α-Ca2P2O7: theory against experiment

Static dielectric constant
- calculated, r²SCAN: 8.32
- measured: 7.8 (α, ceramic, microwave frequency)

Formation energy
- calculated, r²SCAN: -2.997 eV/atom
- measured: -3336.7 kJ/mol, or -3.1439 eV/atom (formation enthalpy, α, 298 K)

Density
- calculated, r²SCAN: 2.95 g/cm³
- measured: 2.947 g/cm³ (α, 295.65 K)
- measured: 2.95 g/cm³ (α, X-ray density, X-ray diffraction)